Calculated properties

A two-dimensional crystal of ZnSn3O4 (Amm2) (2 layers) was studied in PBE+D3(BJ) (remark: doubtful), where its ionisation energy equals 4.84 eV.
A two-dimensional crystal of ordered Hf0.5Zr0.5SSe (Cm) (2 layers) was studied in LDA, where its ionisation energy equals 6.02 eV.
The (0001) face of α-gallium sesquioxide (R-3c) (6.7 Å film) was studied in HSE06@PBE, where its ionisation energy equals 8.50 eV.
A sheet of Ge2SeTe (P21/m) (1 layer) was studied in rev-vdW-DF2, where its ionisation energy equals 4.48 eV.
The (11-20) face of SnSi2 (P3m1) (8.2 Å film, hydrogen-capped) was studied in r2SCAN+D3(BJ), where its ionisation energy equals 4.77 eV.
The (010) face of ZnBe3STeSe2 (Cm) (7.6 Å film) was studied in PBEsol, where its ionisation energy equals 6.07 eV.
The (100) face of CdBaSbF (P4/nmm) (4.6 Å film) was studied in rev-vdW-DF2, where its ionisation energy equals 3.87 eV.
The (010) face of GaIn2P2As (Imm2) (12.3 Å film) was studied in PBEsol, where its ionisation energy equals 4.97 eV.
Within HSE06, the (11-20) face of Be4CdS3Se2 (R3m) (7.2 Å film) is found to have an ionisation energy of 6.65 eV.
Within revTPSS, a two-dimensional crystal of ordered GaTe0.5Se0.5 (P6_3mc) (4 layers) (remark: doubtful) is found to have an ionisation energy of 4.27 eV.
The (001) face of rutile zinc(II) fluoride (7.8 Å film) was studied in r²SCAN, where its ionisation energy equals 7.70 eV.
A (100) slab of zirconium(IV) oxide (about 7 Å thick) was studied in rev-vdW-DF2, where its ionisation energy equals 6.09 eV.
Within LDA, a two-dimensional crystal of NiPO3 (C2/m) (1 layer) (remark: not the ground state) is found to have an ionisation energy of 7.39 eV.
The (11-20) face of ordered Ga0.5Al0.5N (P3m1) (6.3 Å film) was studied in RPBE, where its ionisation energy equals 5.69 eV.
The (001) face of zinc tin trioxide (C2/m) (12.0 Å film) was studied in optB88-vdW, where its ionisation energy equals 7.80 eV.
In the lab, HgS (phase not stated) shows an ionisation energy of 5.9 eV (photoelectric threshold). Within r²SCAN, the (10-10) face of wurtzite mercury(II) sulfide (14.4 Å film) is found to have an ionisation energy of 5.74 eV.